Calculated properties

crystal & case & functional & result \\
\hline
gaseous Sr(allyl) & name: (allyl)strontium & ωB97X-D3(BJ) & shortest Sr–C bond length (central atom to ligand) 2.675 Å; longest center-to-ligand Sr–C distance 2.705 Å \\
gaseous Sr(C5Me5)2⁺ & doublet, cation of: bis(pentamethylcyclopentadienyl)strontium & ωB97X-D3(BJ) & shortest Sr–C bond length (central atom to ligand) 2.661 Å; longest center-to-ligand Sr–C distance 2.929 Å; C5Me5-Sr-C5Me5 angle 143 degrees \\